Calculated properties

[HISS+SOC] triclinic SnGe6 [P-1, #2], silicon atom occupying a tin lattice site (SiSn), 1 in 4: computed widest gap near the Fermi level = 0.690 eV, computed gap between filled and empty levels = 0.690 eV
[GGA-PBEsol] Pd4AuCu, slab cut parallel to the (110) plane, about 12 Å thick, with Ag for the outermost Au: mean distance to the nearest neighbour = 2.647 Å, height between the outermost atoms = 10.05 Å, distance from a replaced site to the nearest atom of the rest of the film = 2.779 Å
[PET-OMAD-S (machine-learned potential)] Ca6LaTe8 [I4/mmm], neutral Te vacancy (6-fold site), 30-atom cell, from the pure elements: formation energy = 1.93 eV
[optB88-vdW] cubic FrCrN2 [Fd-3m, #227], molybdenum atom occupying a chromium lattice site (MoCr), 1 in 8 (remark: doubtful: it includes the strain energy of another functional's geometry): substitution energy = -0.31 eV
[vdW-DF2] tetragonal Ta4AlGe [I422, #97], neutral tantalum-site vacancy (VTa), 24-atom cell: density of states within about 0.4 eV of the Fermi level = 0.593 states/eV per atom
[MACE-MPA-0 (machine-learned potential)] MgZnHf4O10 [Amm2]: transverse speed of sound in a polycrystal = 2.803 km/s, elastic Debye temperature = 390.4 K
[HISS] tetragonal Ti4Co [I4/m, #87], (1 0 0)-oriented surface, 7.0 Å film: density of states within about 0.2 eV of the Fermi level = 0.642 states/eV per atom
[HSEsol] Sn3Ge4Si5 [P1], neutral Si vacancy (next to 2 Ge, 1 Si and 1 Sn), 24-atom cell: density of states within about 0.4 eV of the Fermi level = 0.157 states/eV per atom
[BEEF-vdW] trigonal Ta2W2S7Te [P3m1, #156], phosphorus atom occupying a sulfur lattice site (PS) (site 5 of 7), 1 in 21: density of states within about 0.4 eV of the Fermi level = 0.363 states/eV per atom
[GGA-PBEsol] tetragonal TaVMoRu [P4mm, #99], tungsten atom occupying a molybdenum lattice site (W_{Mo}), 1 in 8: substitution energy = 0.17 eV
[GGA-PBEsol] SrAg2SeTe [P3m1]: lowest optical phonon at the zone centre (negative if imaginary) = 38.42 cm⁻¹
[r²SCAN] tetragonal Ti3MoRh2 [P4/mmm, #123]: density of states within about 0.2 eV of the Fermi level = 0.636 states/eV per atom